Calculated properties

Q: What does AM05 give for Ga incorporated on the Si sublattice in BaAlSi (P-6m2) (12.5% Ga)?
A: The average DOS within approximately ±0.4 eV of the Fermi level is 0.535 states/eV per atom.

Task: estimate the PBEsol result for a sheet of Nb4S2Te5Se (remark: doubtful).
Answer: vacuum work function 5.1 eV